DFT results

Task: estimate the mBJ result for GeTeO4 (space group Cmmm, #65).
Answer: calculated direct band gap 2.267 eV